Computed values

Within r²SCAN, monoclinic niobium dioxide (P2_1/c) is found to have an unscreened plasma frequency of 0.79 eV, a √⟨v_F²⟩ of 1.49 ×10⁵ m/s, a product of resistivity and mean free path of 135 ×10⁻¹⁶ Ω m², a lowest free-carrier plasma energy of 0.66 eV, a maximum plasma frequency of 1.01 eV and a ρλ product along the best axis of 92.8 ×10⁻¹⁶ Ω m².
Within r²SCAN, cubic CoMn (Pm-3m) is found to have an unscreened plasma frequency of 5.52 eV, a √⟨v_F²⟩ of 4.26 ×10⁵ m/s and a product of resistivity and mean free path of 7.50 ×10⁻¹⁶ Ω m².